Simulation summary

TiCrSe₄ (space group P2/m, no. 10); r2SCAN + spin-orbit coupling; orbital moments (spins along [302], Cr): 0.000 μB; orbital moments (spins along [302], Ti): 0.001 μB; orbital moments (spins along b, Cr): -0.004 μB; orbital moments (spins along b, Ti): 0.003 μB